Computed values

Calculations on HfCl4 adsorbed on a full inhibitor layer of dichlorodimethylsilane (bound by SiMe2Cl2 + H* → SiC2H6Cl* + HCl; 2.8 per nm²) on amorphous SiO2 with 4.1 OH per nm² (1.45 nm² cell, gas at 10 Pa) with transition-state theory on HSE06-D3(BJ)//r²SCAN+rVV10 (remark: not checked against measurements; one patch of a glass that a learned potential made; the slab has a lower form; with estimated vibrations) yield a log10 of the fractional coverage of physisorbed or chemisorbed intact molecules in equilibrium with the gas at 250 °C, not counting reactions of -7.5. Calculations on tetraisopropoxohafnium adsorbed on AlN(0001) with 75% of the surface Al atoms bearing NH2 and 25% bearing NH3 (in-plane cell area 1.00 nm², pressure of the gas 10 Pa) with transition-state theory on rev-vdW-DF2//r²SCAN+rVV10 (remark: not checked against measurements; crowded by its periodic images; the polar slab has an unscreened field) yield a log10 of the fractional coverage of physisorbed or chemisorbed intact molecules in equilibrium with the gas at 250 °C, not counting reactions of -6.8. With transition-state theory on HSE06-D3(BJ)//r²SCAN+rVV10, we obtain for HfCl4 adsorbed on a full inhibitor layer of benzotriazole (bound by benzotriazole + NH2* → C6H4N3* + NH3; 3.4 per nm²), less one molecule per cell, on amorphous Si3N4 film surface with NH2 and NH site densities of 4.3 and 4.3 nm⁻², respectively (in-plane cell area 1.16 nm², pressure of the gas 10 Pa) (remark: not checked against measurements; one patch of a glass that a learned potential made; the slab has a lower form; with estimated vibrations) a log10 of the fractional coverage of physisorbed or chemisorbed intact molecules in equilibrium with the gas at 250 °C, not counting reactions of -0.2. With transition-state theory on HSE06-D3(BJ)//r²SCAN+rVV10, we obtain for MoOF4 adsorbed on wurtzite-structure (B4) CoO(0001) with 5.7 bridging OH per nm², standing in for the native oxide of cobalt (in-plane cell area 1.40 nm², pressure of the gas 10 Pa) (remark: not checked against measurements; includes a rearrangement of the surface) a log10 of the fractional coverage of physisorbed or chemisorbed intact molecules in equilibrium with the gas at 250 °C, not counting reactions of 0.0.